Computed values

vacuum-separated Hf₀.₅Zr₀.₅O₂ (101) slab containing 6 cation planes and constructed from the tetragonal structure (space group P42/nmc), orientation referred to a 3.6 × 3.6 × 5.2 Å cell, alternate Hf and Zr planes, clean slab, 2 Sm replacing Hf and 1 O vacancy per 45 Å² lateral cell, dopants in the second cation plane by PBEsol on r²SCAN+rVV10 geometries (remark: not checked against measurements) → Sm substitution energy, bixbyite-structure Sm₂O₃ consumed and monoclinic HfO₂ produced -0.716 eV per Sm, change in the vacuum level difference across the slab relative to the undoped slab (surface closer to the dopants minus surface farther away) -1.15 eV
vacuum-separated ZrO₂ (101) slab containing 6 cation planes and constructed from the tetragonal structure (space group P42/nmc), indexed with a = 3.6 Å, b = 3.6 Å, c = 5.2 Å, no adsorbates, Sm-doped in the second cation layer, 2 Sm on Zr sites and 1 O vacancy per 45 Å² cell by PBEsol on r²SCAN+rVV10 geometries (remark: not checked against measurements) → Sm substitution energy, bixbyite-structure Sm₂O₃ consumed and monoclinic ZrO₂ produced -0.609 eV per Sm, change in the vacuum level difference across the slab relative to the undoped slab (surface closer to the dopants minus surface farther away) -1.06 eV